Formula, Symmetry, Method, Remark, Enthalpy of formation [eV per atom], measured
In2TeMoO8, Cmmm, GAM, doubtful: it includes the strain energy of another functional's geometry, -1.26, -
CaV2O6 (calcium metavanadate), C2/c, HSE06, -, -2.70, CaV2O6 (C2/m): formation enthalpy -2330 kJ/mol (298 K)